Calculated properties

According to HSE, a defect pair of Y substituting for Al and Y substituting for Al in wurtzite AlN (P63mc) (charge -1, spin 1/2, about Cs symmetry, nucleus: Al with 4 N at 1.86 to 1.94 Å, 3.08 Å from the atom with the most spin) (remark: the isotropic part lacks core polarization) has an isotropic ²⁷Al hyperfine coupling a of 30.0 MHz and an axial ²⁷Al hyperfine coupling b (A∥ = a + 2b) of 8.85 MHz.
At the HSE level, Cd substituting for Al in alpha-Al2O3 (R-3c) (charge 0, spin 1/2, about C1 symmetry, nucleus: Al with 6 O at 1.84 to 1.97 Å, 1.89 Å from the atom with the most spin) (remark: the isotropic part lacks core polarization) shows an isotropic ²⁷Al hyperfine coupling a of -9.25 MHz and an axial ²⁷Al hyperfine coupling b (A∥ = a + 2b) of 0.35 MHz.